Simulation summary

(100)-oriented orthorhombic Ba6PdAg5 surface (Cmmm, No. 65), 8.4 Å thin film by HISS → D(E) averaged from about 0.2 eV below to about 0.2 eV above EF 0.704 states/eV per atom
Pd2Ni, (001) film, about 12 Å thick ({110} on the underlying cubic axes), with Pt for the outermost Pd by mBEEF → D(E) averaged from about 0.2 eV below to about 0.2 eV above EF 0.954 states/eV per atom, spin polarisation of the electronic states near the Fermi level -56.38 %, largest local spin magnetic moment μ_spin 1.132 Bohr magnetons
RuCuO4, (010) film, about 9 Å thick ({100} on the underlying tetragonal axes), with Se for the outermost O by r2SCAN meta-GGA → D(E) averaged from about 0.2 eV below to about 0.2 eV above EF 0.501 states/eV per atom
(001)-oriented orthorhombic Au6Ag5Cu surface (Immm, No. 71), 6.1 Å thin film by r2SCAN meta-GGA (remark: doubtful) → D(E) averaged from about 0.2 eV below to about 0.2 eV above EF 0.339 states/eV per atom